Calculated properties

At the DFT (LDA) level, a sheet of magnesium vanadium iodide (Mg2VI6) (C2/m, No. 12) (2-layer-thick film) shows an ionisation energy of 4.55 eV. At the HSE12 level, the (010) surface of thallium tantalum selenide (TlTaSe3) (Pnma, No. 62) (5.4 Å thick) shows an ionisation energy of 6.54 eV. According to DFT (LDA), a sheet of HgTeSe2 (C2/m) (2 layers) has an ionisation energy of 5.05 eV. At the HSE06+D3 level, a sheet of Hf2S3Se (P21/m, No. 11) (3-layer-thick film) shows an ionisation energy of 6.60 eV.